Computed values

| formula | space group | system | functional | remark | result |
|---|---|---|---|---|---|
| monoclinic HfO2 | - | interstitial Ta atom, net spin 0 μB at charge +1 and 1 μB at charge 0 | HSE06 | the carrier changes its orbital on the way; such barriers missed their lab check, and real ones can be far lower | non-radiative electron-capture barrier by Marcus theory, starting from charge state +1 0.00 eV |
| GaN | - | missing Ga atom next to a F dopant on a N site, net spin 2 μB at charge +1 and 1 μB at charge 0 | DD-r2SCAN | the spin is unsure; such barriers missed their lab check, and real ones can be far lower | non-radiative electron-capture barrier by Marcus theory, starting from charge state +1 1.15 eV |
| Si | - | Al-vacancy complex, net spin 2 μB at charge -1 and 1 μB at charge -2 | HISS | the spin is unsure; it has rearranged away from the named sites; other motions may carry the capture; the carrier moves to other atoms on the way, and a lower barrier may exist; one vibration describes it poorly; such barriers missed their lab check, and real ones can be far lower | non-radiative hole-capture barrier by Marcus theory, starting from charge state -2 0.95 eV |
| 4H-SiC | P63mc | Rh on Si's site, on the hexagonal site of Si, net spin 0 μB at charge +1 and 1 μB at charge 0 | r2SCAN | such barriers missed their lab check, and real ones can be far lower | non-radiative electron-capture barrier by Marcus theory, starting from charge state +1 0.95 eV; classical activation energy for hole capture at charge 0, from the CC diagram 1.00 eV; non-radiative hole-capture barrier by Marcus theory, starting from charge state 0 0.84 eV |
| beta-Ga2O3 | C2/m | C dopant on an O site, on the O site with 4 Ga neighbours at a mean 2.01 Å, net spin 1 μB at charge -1 and 0 μB at charge -2, in a metastable form at charge -1 | DD-r2SCAN | the host also self-traps holes; such barriers missed their lab check, and real ones can be far lower | non-radiative hole-capture barrier by Marcus theory, starting from charge state -2 1.81 eV |
| Ge | - | Rh at a substitutional site, net spin 1 μB at charge 0 and 0 μB at charge -1 | DD-r2SCAN | the carrier changes its orbital on the way; such barriers missed their lab check, and real ones can be far lower | non-radiative electron-capture barrier by Marcus theory, starting from charge state 0 0.01 eV; non-radiative hole-capture barrier by Marcus theory, starting from charge state -1 0.14 eV |
| beta-Si3N4 | - | interstitial C atom, net spin 2 μB at charge 0 and 1 μB at charge -1 | HISS | other motions may carry the capture; such barriers missed their lab check, and real ones can be far lower | non-radiative electron-capture barrier by Marcus theory, starting from charge state 0 0.68 eV |
| baddeleyite (ZrO2) | - | Ru dopant on a Zr site, net spin 0 μB at charge -2 and 1 μB at charge -3 | r2SCAN | a lower electronic state was found; one charge is never the lowest (negative U); one vibration describes it poorly; one charge would lose its carrier to a band; from an extrapolated curve; such barriers missed their lab check, and real ones can be far lower | non-radiative electron-capture barrier by Marcus theory, starting from charge state -2 0.54 eV |
| α-quartz SiO2 | - | Be dopant on a Si site, net spin 1 μB at charge -1 and 0 μB at charge -2 | HSE06 | other motions may carry the capture; the carrier moves to other atoms on the way, and a lower barrier may exist; such barriers missed their lab check, and real ones can be far lower | non-radiative hole-capture barrier by Marcus theory, starting from charge state -2 0.91 eV |
| cubic In2O3 | - | Al dopant on an In site, on the In site with 6 O neighbours at a mean 2.18 Å, net spin 1 μB at charge +1 and 0 μB at charge 0, in a metastable form at charge +1 | HISS | from an extrapolated curve; such barriers missed their lab check, and real ones can be far lower | non-radiative electron-capture barrier by Marcus theory, starting from charge state +1 0.37 eV |